Computed values

rev-vdW-DF2//r²SCAN+rVV10 run on GaF3(01-12) at its fivefold site, ligand transfer F* + SOCl2 → Cl* + SOFCl, which hands Cl to a top Ga atom (originally bonded to 5 F), 2.01 nm² cell (remark: not checked against measurements) finished: adsorption energy before reaction (negative if bound) = -1.10 eV, reaction energy (from the separated reactants to the adsorbed products, before desorption) = -0.43 eV
PBE0-D3(BJ)//ωB97X-D3(BJ) run on product complex for the gas-phase protonolysis reaction RhCl₂I + HI → RhClI₂ + HCl, on the triplet surface (remark: not checked against measurements) finished: enthalpy at 298 K relative to the separated reactants = -79.8 kJ/mol
DFT (LDA) run on P42/nmc tetragonal ZrO₂, Tb on 12.5% of cation sites, compensating O vacancies on 3.12% of O sites, no applied stress, one SQS realization with cell contents Zr₂₈Tb₄O₆₂ (remark: the same calculation in r2SCAN+rVV10 missed its lab check) finished: mean static permittivity (at fixed strain) = 33.4, lowest principal static permittivity (at fixed strain) = 27.1, middle principal static permittivity (at fixed strain) = 35.3, highest principal static permittivity (at fixed strain) = 38.0
RPBE//rev-vdW-DF2 run on H loss from adsorbed SiH₂Cl₂ to give SiHCl₂* and H* on the Co/Si termination of CoSi(100) in the presence of preadsorbed Si (13.7 atoms nm⁻²), 1.17 nm² surface supercell (remark: not checked against measurements) finished: reaction energy (each species adsorbed separately) = -1.21 eV
transition-state theory on r²SCAN+rVV10 run on glassy ZnSnO₃, reaction Sn-O + HF → Sn-F + H-O of one molecule with one Sn-O bond, for one 2.05 Å Sn–O bond chosen for its low-energy transition state, attacked Sn coordinated by 6 O, leaving O by 3 Sn, Sn–O–Sn angles 109° and 144° to that bond (remark: not checked against measurements; a learned potential made the glass; the search is unsure in glasses with a metal; rough, as the saddle's unstable mode wasn't resolved; the attacked bond doesn't fully break; the energy may include a settling of the glass; no tunnelling or back reaction) finished: log10 of the rate per bond in s⁻¹ (in equilibrium with the gas at 1 bar, 400 °C) = 6.0, log10 of the rate per bond in s⁻¹ (in equilibrium with the gas at 1 bar, 900 °C) = 5.7
DFT-HSE06 run on zinc-blende GaAs, gallium-gallium pair (Ga_As–Ga_As), charge +1, spin 1/2, about Cs symmetry, nucleus: Ga with 2 As at 2.42 Å and 2 Ga at 2.43 to 2.63 Å, 2.63 Å from the atom with the most spin (remark: the ground state is unsure; the isotropic part lacks core polarization) finished: isotropic ⁶⁹Ga hyperfine coupling a = -49.5 MHz, axial ⁶⁹Ga hyperfine coupling b (A∥ = a + 2b) = -2.33 MHz
ωB97M-V/SMD//B3LYP-D4 run on the aqueous cleavage of the Si-C bond of Si(OH)3-CH3 (a cluster model of a low-k organosilicate) by HF2⁻, 2 further explicit waters, etchant at 1 mol/L, an alternative to the lowest path found, direct path with no adduct (remark: this method missed its lab check) finished: Gibbs energy barrier at 25 °C (largest rise from the reactants or any minimum reached first) = 161.2 kJ/mol
r²SCAN+rVV10//rev-vdW-DF2 run on atomic N adsorbed on Mo(110) precovered with 1.1 PhMe per nm², 1.75 nm² surface supercell (remark: the same calculation in rev-vdW-DF2 missed its lab check on clean surfaces; the clean surface's cell may differ in width) finished: change in adsorption energy from the clean surface (positive if weaker) = -0.05 eV
DFT-HSE06 run on Ga vacancy near the SiO₂/Al₀.₂₅Ga₀.₇₅N interface, polar faces, interface 1, metal-polar (0001) surface of Al₀.₂₅Ga₀.₇₅N adjoining SiO₂: site 3.2 Å within Al₀.₂₅Ga₀.₇₅N, bonded to 4 N (remark: one site in one model; this method missed its lab check) finished: effective correlation energy U (charge -1) = 0.46 eV
DFT-r2SCAN run on Si-I, zinc-cobalt pair (Zn_Si–Coᵢ), spin magnetic moments of 1 and 2 μB in charge states 0 and -1, respectively (remark: the spin is unsure; such energies were too low in their lab check) finished: vertical emission energy if radiative (electron capture at charge 0) = 0.47 eV, vertical photoionization energy (electron release from charge -1) = 0.58 eV, vertical emission energy if radiative (hole capture at charge -1) = 0.20 eV, vertical photoionization energy (hole release from charge 0) = 0.30 eV
binary-encounter-Bethe (BEB) theory on G0W0 levels//ωB97X-D3(BJ) run on gaseous GaHI2, name: hydridodiiodogallium (remark: not checked against measurements) finished: electron energy at the peak of the ionization cross section = 56 eV
DFT-r2SCAN run on ZB InP, substitutional technetium impurity at the indium site, spin magnetic moments of 2 and 1 μB in charge states +2 and +1, respectively (remark: one charge would lose its carrier to a band; such values missed their lab check) finished: emission width at 0 K (electron capture at charge +2) = 0.11 eV
r²SCAN+rVV10 on rescaled rev-vdW-DF2 geometries run on Nb in place of one Si atom 0.4 Å below the Sc-terminated ScSi(010) surface, axes c < a < b (remark: the same calculation in rev-vdW-DF2 missed its lab check on pure metals) finished: substitution energy (Nb taken from solid Nb, Si returned to solid Si) = 3.49 eV, segregation energy (from the like site 5.4 Å deep, negative if this site is favored) = -0.40 eV
HSE06 ΔSCF on r²SCAN+rVV10 geometries run on hydroxylated bixbyite In₂O₃(111) surface with 3.4 bridging OH groups per nm², surface O atom (bonded to 2 H and In; donating 2 H bonds to O; 0.7 Å above the adsorbate-free surface's top heavy atom) beside reacted hexafluoroacetylacetone (enol) (split into C5HF6O2 (on In) and H (on O)), coverage = 0.56/nm2 (remark: its lab check passed, but had no case like this; other products may be lower) finished: core-level O 1s binding energy (from the vacuum level of the adsorbate-free surface, calibrated to one measured line) = 538.16 eV, core-level O 1s binding-energy shift (relative to the substrate's own line) = 4.33 eV
ωB97M-V//ωB97X-D3(BJ) run on gaseous Cr(CO)5(PH3), name: pentacarbonyl(phosphine)chromium (remark: not checked against measurements) finished: adiabatic electron affinity (the anion is in loosely held pieces) = 0.62 eV, anion vertical detachment energy (the anion is in loosely held pieces) = 2.14 eV
r²SCAN on HSE06 geometries run on C (Fd-3m), Be on C's site next to Be on C's site, charge +1, spin 1/2, about Cs symmetry, nucleus: C with 3 C at 1.50 to 1.57 Å and 1 Be at 1.60 Å, 4.06 Å from the atom with the most spin (remark: in a test radical the isotropic part was over 25% off the all-electron value) finished: isotropic ¹³C hyperfine coupling a = 26.7 MHz, axial ¹³C hyperfine coupling b (A∥ = a + 2b) = 10.3 MHz
r²SCAN+rVV10 run on TiC/Ga₀.₆₇Sc₀.₃₃N/TiC stack in short circuit ((0001)-oriented wurtzite film, Ti-terminated (111) electrodes), 8 cation planes thick, ordered alloy with zigzag chains of the rarer cation, rock-salt TiC strained to fit the film, single domain, at the interface that the polarization points away from (remark: not checked against measurements; the electrode is strained by up to 6.3%; an interface reacted) finished: distance from the film's outermost cations to the electrode's first plane = 2.47 Å, buckling of the electrode's first plane = 0.08 Å, Bader charge of the nearer half of the electrode = 10.42 e/nm², mean Bader charge of the film's outermost N = -1.67 e, greatest height of the film's N beyond its outermost cations = 1.22 Å
DFT-r2SCAN run on Ti substituting for Sc at the coincidence interface of Al3Sc(111) with N-terminated TiN(111), one solute atom per 0.87 nm², matched at 1:4 surface cells, rotated by 0°, TiN strained by -3.4% and -3.4% (remark: not checked against measurements; an idealized interface, with no sites tried inside the TiN) finished: segregation energy from a substitutional site in bulk Al3Sc (negative if bound) (most stable site) = -0.02 eV
harmonic transition-state theory on RPBE//rev-vdW-DF2 run on dissociation of adsorbed CpH into adsorbed Cp and H on the Al-terminated NiAl(100) surface finished: log10 of the forward rate constant in s⁻¹ (200 °C) = 3.6, log10 of the forward rate constant in s⁻¹ (300 °C) = 5.5, log10 of the forward rate constant in s⁻¹ (400 °C) = 6.8, log10 of the backward rate constant in s⁻¹ (300 °C, per site at unit coverages) = 3.1, log10 of the reaction probability per collision from the gas (300 °C) = -0.1
DFT-r2SCAN run on non-crystalline Ga₂O₃, O atom (bonded to 4 Ga; 3.74 Å from the defect) at an O vacancy (charge +2; the missing O was bonded to 3 Ga; nearest metals Ga at 1.9 Å, Ga at 1.9 Å, Ga at 2.0 Å, Ga at 3.1 Å and Ga at 3.2 Å) (remark: such values missed their lab check; a learned potential made the glass) finished: quadrupole coupling C_Q of ¹⁷O = 2.54 MHz, field-gradient asymmetry η = 0.73
rev-vdW-DF2 run on clean TiO₂ anatase (101), ordered monolayer of the alcohol C10H5F17O (R-OH → RO* + H*, R = 1H,1H,2H,2H-perfluorodecyl, H* on a surface anion), 2.07 × 10¹⁴ molecules/cm², 2 per cell finished: number of gauche bonds in the tails = 0 per cell, mean number of bonds to the surface = 1 per molecule, mean bond length from the molecule's O to the surface's Ti = 1.81 Å
rev-vdW-DF2 run on the transition state for diffusion of O into the stepped Ir(211) surface, the most weakly bound atom of an adsorbed layer of 15.1 O atoms/nm² (11 per cell), with the others left on the surface, between its most stable site up to 2.15 Å deep and that 2.15 to 4.3 Å deep finished: largest displacement of a host atom (in the cell, from all its O atoms together) = 1.08 Å, strain energy of the host lattice (in the cell, from all its O atoms together) = 6.47 eV
LAK on r²SCAN geometries run on amorphous InGaO_x (In/Ga = 1/2), Ga atom (bonded to 4 O; 3.27 Å from the defect) at interstitial H (charge -1; as H on metal; nearest metals Ga at 1.5 Å, Ga at 1.9 Å, Ga at 2.8 Å, In at 3.0 Å and Ga at 3.1 Å) (remark: such values missed their lab check; a learned potential made the glass; usually not the lowest form at this charge; the sign means little, as η is near 1) finished: quadrupole coupling C_Q of ⁷¹Ga = -11.5 MHz
DD-PBE0 on HSE06 geometries run on HfZrO₄ (Pc, #7), magnesium-strontium pair (Mg_Hf–Sr_Hf), polar orthorhombic phase, Hf and Zr in alternate (001) planes, charge -1, spin 1/2, about C1 symmetry, nucleus: Sr with 7 O at 2.32 to 2.49 Å, part of the defect, 3.2 Å from the atom with the most spin (remark: this charge is never the stable one; the isotropic part lacks core polarization) finished: isotropic ⁸⁷Sr hyperfine coupling a = -9.28 MHz, axial ⁸⁷Sr hyperfine coupling b (A∥ = a + 2b) = -3.48 MHz